According to r2SCAN, an Al dopant on a Hf site paired with a Sr dopant on a Hf site in monoclinic HfO<sub>2</sub> [P2<sub>1</sub>/c, No. 14] (charge -3) has a net atomic charge from Bader analysis for one O atom 4.0 Å from the center of the defect of -1.35 e and a net atomic charge from Bader analysis for one O atom 4.3 Å from the center of the defect of -1.35 e. At the r2SCAN on r2SCAN+rVV10 geometries level, a surface O atom (bonded to 3 Al, and to Hf of the adsorbate; 1.3 Å below the adsorbate-free surface's top heavy atom) beside intact adsorbed HfCl4 on OH-terminated α-Al<sub>2</sub>O<sub>3</sub>(1-102) with terminal and bridging OH densities of 4.1 and 4.1 nm⁻², respectively (coverage 0.82 per nm²) (remark: a bond of the surface opens) shows a net Bader charge of the oxygen atom in the ground state of -1.58 e and a final-state Bader charge of O, including the core-hole charge of -0.93 e. At the r2SCAN on r2SCAN+rVV10 geometries level, an O atom (in C2H6GaO; bonded to C and Ga, and to Ga of the surface; accepting an H bond from O) of the adsorbed product of the step O-GaMe2* + N2O → O-GaMe(OMe)* + N2 (earlier: GaMe3 binds at O-H and loses Me as CH4) on hydroxylated β-Ga<sub>2</sub>O<sub>3</sub>(010) at a terminal OH coverage of 5.8 nm⁻² and a bridging OH coverage of 5.8 nm⁻² (coverage 0.73 per nm²) (remark: the product may have lower forms) shows a net Bader charge of the oxygen atom in the ground state of -1.22 e, a final-state Bader charge of O, including the core-hole charge of -0.74 e and a Bader electrons gained by the adsorbate upon core-hole creation (overestimates the charge transfer) of 0.24. According to r2SCAN, a Sc dopant on a Zr site paired with an O vacancy defect in monoclinic ZrO<sub>2</sub> (charge -1, on the O site with 4 Zr at 2.15 to 2.27 Å) (remark: the vacancy's electrons may be shared out unevenly) has a net atomic charge from Bader analysis for one O atom 2.9 Å from the center of the defect of -1.32 e, a net atomic charge from Bader analysis for one O atom 3.0 Å from the center of the defect of -1.35 e, a net atomic charge from Bader analysis for one Zr atom 3.1 Å from the center of the defect of 2.35 e, a mean Bader charge on 2 O atoms at 3.2 Å from the defect centre of -1.30 e, a net atomic charge from Bader analysis for one Zr atom 3.4 Å from the center of the defect of 2.65 e and a mean Bader charge on 2 O atoms at 3.4 Å from the defect centre of -1.38 e.